Simulation summary

Q: What does r²SCAN give for GePb2SiC3Sn (space group P1)?
A: The E_form is 0.79 eV per atom.

Task: estimate the GGA-PBEsol result for LuScSe2 (space group R-3m).
Answer: E_form -1.65 eV per atom

Task: estimate the GGA-PBEsol result for CdZn3O4 (space group R-3m).
Answer: E_form -1.26 eV per atom

Q: What does r2SCAN+rVV10 give for MgCdZnO3 (space group P63mc)?
A: The E_form is -1.87 eV per atom.

Q: What does r²SCAN give for NbW2C (space group Cmcm)?
A: The E_form is 0.04 eV per atom.

Q: What does PBEsol+D3 give for Tl2In3P3S3 (space group Pm)?
A: The E_form is -0.22 eV per atom.

Q: What does WC give for Cd3Hg2S4Se (space group R3m) (remark: doubtful: it includes the strain energy of another functional's geometry)?
A: The E_form is -0.42 eV per atom.

Q: What does GGA-PBEsol give for D022 NbAl3 (space group I4/mmm)?
A: The E_form is -0.43 eV per atom.

Q: What does HSE06 give for Sr2RhAuN (space group P4/mmm) (remark: doubtful: it includes the strain energy of another functional's geometry)?
A: The E_form is -0.65 eV per atom.

Task: estimate the LDA result for Nb3As (space group Pm-3n).
Answer: E_form -0.40 eV per atom

Q: What does PET-MAD-S 1.6 (machine-learned potential) give for RbIF6 (space group R-3m)?
A: The E_form is -2.06 eV per atom.

Q: What does LAK give for YScIn2N4 (space group R-3m) (remark: doubtful: it includes the strain energy of another functional's geometry)?
A: The E_form is -0.95 eV per atom.

Q: What does r²SCAN give for Ca3ZnO4 (space group Pm)?
A: The E_form is -2.70 eV per atom.

Q: What does PET-OMat-S (machine-learned potential) give for BaCa2S3 (space group P-3m1)?
A: The E_form is -2.09 eV per atom.

Q: What does HSE06 give for TiPdGe (space group P-62m) (remark: doubtful: it includes the strain energy of another functional's geometry)?
A: The E_form is -0.80 eV per atom.

Q: What does GGA-PBEsol give for PtPdSn4 (space group P4/mmm)?
A: The E_form is -0.45 eV per atom.

Task: estimate the r2SCAN+rVV10 result for ScBiO4 (space group C2/c).
Answer: E_form -2.17 eV per atom

Task: estimate the r²SCAN result for Rb4AuBr3 (space group Cmmm).
Answer: E_form -1.62 eV per atom

Task: estimate the SCAN result for Cu3Au-type HfPt3.
Answer: E_form -1.27 eV per atom
In the lab, HfPt3 (P63/mmc) shows a formation enthalpy of -513 kJ/mol (298 K).

Q: What does MACE-MPA-0 (machine-learned potential) give for MoB2 (space group Pmmn)?
A: The E_form is -0.35 eV per atom.
Experiment gives MoB2 (hexagonal, P6/mmm) a formation enthalpy of -96.2 kJ/mol (298 K).

Q: What does vdW-DF give for SrMgC2O6 (space group R-3) (remark: doubtful: it includes the strain energy of another functional's geometry)?
A: The E_form is -2.30 eV per atom.

Task: estimate the HSE06 result for Sc4Ti2MgZnN2 (space group I4/mmm).
Answer: E_form -0.89 eV per atom

Task: estimate the rSCAN result for AgPtNiZn (space group I-4m2) (remark: doubtful: it includes the strain energy of another functional's geometry).
Answer: E_form -0.12 eV per atom

Q: What does r2SCAN+SOC give for TiW6Ga (space group Amm2)?
A: The E_form is 0.03 eV per atom.

Task: estimate the WC result for MnHfF6 (space group R-3) (remark: doubtful: it includes the strain energy of another functional's geometry).
Answer: E_form -3.36 eV per atom

Q: What does r²SCAN give for Mo2Al (space group I4/mmm)?
A: The E_form is -0.17 eV per atom.

Q: What does LAK give for Ti2VSi2Ge (space group Cmmm) (remark: doubtful: it includes the strain energy of another functional's geometry)?
A: The E_form is -0.32 eV per atom.

Task: estimate the SevenNet-l3i5 (machine-learned potential) result for TaNiCu4 (space group F-43m).
Answer: E_form 0.01 eV per atom

Q: What does GGA-PBEsol give for Cs3TeO4F (space group P-43m)?
A: The E_form is -1.73 eV per atom.

Task: estimate the r2SCAN+D3(BJ) result for Ag2ZrCl6 (space group R-3).
Answer: E_form -1.49 eV per atom

Q: What does r2SCAN+D3(BJ) give for SrZn2GeSi (space group I4mm) (remark: doubtful: it includes the strain energy of another functional's geometry)?
A: The E_form is -0.40 eV per atom.

Task: estimate the GGA-PBEsol result for In2GeS (space group I-42d).
Answer: E_form -0.21 eV per atom